| Compound | Space group | System | Functional | Conduction band minimum below the vacuum level [eV] |
|---|---|---|---|---|
| (100)-oriented K2MgGeS4 surface | C2 | 7.1 Å film | HSE06 | 1.48 |
| (11-20)-oriented Hg2Zn2S3Te surface | P3m1 | 6.1 Å film | PBEsol | 4.10 |